Formula; Symmetry; System; Theory; Electron affinity (EA) [eV]
scheelite-type YAsO4; I41/a; (001) surface, 5.6 Å film; vdW-DF; 3.3